{"compound": "Sc3NiZn2", "space_group": "P4/mmm", "system": "(110) surface, 9.1 Å film", "method": "r²SCAN", "work function [eV]": 3.8}